DFT results

r²SCAN run on alpha-quartz silica (#154), substitutional phosphorus impurity at the silicon site complexed with interstitial hydrogen (P_Si–Hᵢ), charge 0, C1 symmetry, local vibrational mode: the 6th highest of 6, mostly of atoms other than the defect's H and P, in a phonon gap finished: mode kinetic energy fraction on O at 1.63 Å from the defect's P = 0.35, mode kinetic energy fraction on O at 1.67 Å from the defect's P = 0.25, mode kinetic energy fraction on the larger contributor of 2 nearby Si atoms = 0.13, fractional contribution of a nearby silicon atom to the kinetic energy of the mode (lesser of 2 such contributions) = 0.11, mode kinetic energy fraction on O at 1.60 Å from the defect's P = 0.06
r²SCAN run on 4H-SiC (P63mc), interstitial N next to interstitial O, 4H polytype, charge -1, Cs symmetry, local vibrational mode: the 5th highest of 5, in a phonon gap finished: kinetic energy distribution (KED) fraction for one silicon atom 1.74 Å from the defect's nitrogen = 0.15, fraction of the mode's kinetic energy on a nearby C atom (largest contribution among 3 such atoms) = 0.11, fraction of the mode's kinetic energy on a nearby C atom (2nd largest contribution among 3 such atoms) = 0.11, fraction of the mode's kinetic energy localized on the defect's N atom = 0.08, kinetic energy distribution (KED) fraction for one carbon atom 1.42 Å from the defect's nitrogen = 0.07, fraction of the mode's kinetic energy on a nearby C atom (3rd largest contribution among 3 such atoms) = 0.07
r²SCAN run on monoclinic hafnium oxide, interstitial nitrogen complexed with interstitial nitrogen (Nᵢ–Nᵢ), charge -2, at a 3-fold site of O, C1 symmetry, local vibrational mode: the only one, mainly a stretch of N-N finished: fraction of the mode's kinetic energy on the other of the two defect N atoms = 0.51, proportion of the vibrational mode's kinetic energy carried by one atom of the defect's nitrogen pair = 0.49
r²SCAN run on monoclinic HZO (#7), substitutional fluorine impurity at the oxygen site complexed with interstitial hydrogen (F_O–Hᵢ), polar orthorhombic phase, Hf and Zr in alternate (001) planes, charge 0, at a 3-fold site of O, C1 symmetry, local vibrational mode: the 2nd highest of 3 finished: fraction of the mode's kinetic energy localized on the defect's H atom = 0.95
r²SCAN run on beta-silicon nitride (#176), substitutional magnesium impurity at the silicon site complexed with a substitutional phosphorus impurity at the silicon site (MgSi–PSi), charge -1, C1 symmetry, local vibrational mode: the highest of 4 found about its light atoms, mostly of atoms other than the defect's P (remark: further local modes may be missing) finished: mode kinetic energy fraction on N at 1.57 Å from the defect's P = 0.42, kinetic energy distribution (KED) fraction for one nitrogen atom in the vicinity of the defect = 0.27, fraction of the mode's kinetic energy localized on the defect's P atom = 0.09
r²SCAN run on alpha-alumina, substitutional nitrogen impurity at the oxygen site (NO), charge -1, C2 symmetry, local vibrational mode: the only one finished: fraction of the mode's kinetic energy localized on the defect's N atom = 0.75, proportion of the vibrational mode's kinetic energy carried by an Al neighbour 1.82 Å away from the N of the defect (greater share of 2 such neighbours) = 0.05, kinetic energy distribution (KED) fraction for the more weakly contributing of 2 Al atoms located 1.82 Å from the defect N = 0.05, angle between the c axis and the displacement of the defect N atom = 47 deg
r²SCAN run on diamond cubic silicon (#227), substitutional nitrogen atom complexed with interstitial hydrogen (N_Si–Hᵢ), charge 0, C3v symmetry, local vibrational mode: the 3rd highest of 3, a bend or wag of H across its bond to Si, 2-fold degenerate finished: fraction of the mode's kinetic energy localized on the defect's H atom = 0.76, kinetic energy distribution (KED) fraction for one silicon atom 1.47 Å from the defect's hydrogen = 0.09, kinetic energy distribution (KED) fraction for one silicon atom in the vicinity of the defect = 0.03
r²SCAN run on monoclinic IGZO (#10), interstitial hydrogen complexed with an oxygen interstitial (Hᵢ–Oᵢ), Ga and Zn ordered in rows, charge +1, C1 symmetry, local vibrational mode: the 3rd highest of 4, shared by the defect's O and H finished: fractional contribution to the kinetic energy of the mode from one oxygen atom located 1.45 Å from the defect oxygen = 0.49, fraction of the mode's kinetic energy localized on the defect's O atom = 0.41, fraction of the mode's kinetic energy localized on the defect's H atom = 0.09
r²SCAN run on hexagonal gallium nitride, substitutional calcium impurity at the gallium site complexed with a substitutional phosphorus impurity at the nitrogen site (CaGa–PN), charge +1, C1 symmetry, local vibrational mode: the 2nd highest of 3, in a phonon gap finished: mode kinetic energy fraction on N at 1.82 Å from the defect's P = 0.61, fraction of the mode's kinetic energy localized on the defect's P atom = 0.18, kinetic energy distribution (KED) fraction for one gallium atom 2.15 Å from the defect's phosphorus = 0.08
r²SCAN run on zinc-blende SiGe, interstitial carbon (Cᵢ), an ordered alloy, charge +1, C2v symmetry, local vibrational mode: the 4th highest of 4, in a phonon gap finished: fraction of the mode's kinetic energy localized on the defect's C atom = 0.80, angle between ⟨110⟩ and the displacement of the defect C atom = 0 deg
r²SCAN run on monoclinic zirconia, interstitial hydrogen (Hᵢ), charge -1, C1 symmetry, local vibrational mode: the 3rd highest of 3 finished: fraction of the mode's kinetic energy localized on the defect's H atom = 0.79, mode kinetic energy fraction on O at 2.17 Å from the defect's H = 0.09, mode kinetic energy fraction on O at 2.25 Å from the defect's H = 0.06
r²SCAN run on cubic diamond (carbon), substitutional boron atom complexed with interstitial hydrogen (B_C–Hᵢ), charge 0, C1 but nearly Cs symmetry, local vibrational mode: the 2nd highest of 3 finished: fraction of the mode's kinetic energy localized on the defect's H atom = 0.83, kinetic energy distribution (KED) fraction for one carbon atom 1.13 Å from the defect's hydrogen = 0.10, fraction of the mode's kinetic energy localized on the defect's B atom = 0.06, angle between ⟨111⟩ and the displacement of the defect H atom = 8 deg
r²SCAN run on sinoite (disilicon dinitride oxide), nitrogen antisite on the oxygen site complexed with interstitial hydrogen (N_O–Hᵢ), charge 0, Cs symmetry, local vibrational mode: the 2nd highest of 2, a bend or wag of H across its bond to N (remark: may lie within the host's longitudinal optical band) finished: fraction of the mode's kinetic energy localized on the defect's H atom = 0.64, fraction of the mode's kinetic energy localized on the defect's N atom = 0.24
r²SCAN run on wurtzite AlN (P63mc), B on Al's site next to interstitial H, charge -1, Cs symmetry, local vibrational mode: the highest of 5, mainly a stretch of B-H finished: fraction of the mode's kinetic energy localized on the defect's H atom = 0.95, fraction of the mode's kinetic energy localized on the defect's B atom = 0.05, angle between the c axis and the displacement of the defect H atom = 71 deg
r²SCAN run on molybdenite (molybdenum disulfide) (#194), substitutional nitrogen impurity at the sulfur site (NS), 2H polytype, at the measured lattice, charge 0, C3v symmetry, local vibrational mode: the 3rd highest of 3, mostly of atoms other than the defect's N, in a phonon gap finished: squared amplitude of the normalised mass-weighted eigenvector on a Mo atom 2.00 Å from the defect N, larger of 2 such values = 0.20, lower of the kinetic energy distribution (KED) fractions for the 2 molybdenum atoms 2.00 Å from the defect's nitrogen = 0.20, kinetic energy distribution (KED) fraction for one molybdenum atom 2.01 Å from the defect's nitrogen = 0.18
r²SCAN run on rock-salt magnesium oxide, substitutional boron impurity at the magnesium site complexed with a substitutional sodium impurity at the magnesium site (BMg–NaMg), charge 0, Cs symmetry, local vibrational mode: the 4th highest of 4 finished: fraction of the mode's kinetic energy localized on the defect's B atom = 0.58, proportion of the vibrational mode's kinetic energy carried by an O neighbour 1.40 Å away from the B of the defect (greater share of 2 such neighbours) = 0.08, kinetic energy distribution (KED) fraction for the more weakly contributing of 2 O atoms located 1.40 Å from the defect B = 0.08, mode kinetic energy fraction on O at 1.43 Å from the defect's B = 0.08, angle between ⟨111⟩ and the displacement of the defect B atom = 3 deg
r²SCAN run on diamond-cubic Ge (Fd-3m), Sb on Ge's site next to interstitial H, at the measured lattice, charge 0, C3v symmetry, local vibrational mode: the 2nd highest of 2, a bend or wag of H across its bond to Ge, 2-fold degenerate (remark: the cell may be too small) finished: fraction of the mode's kinetic energy localized on the defect's H atom = 0.99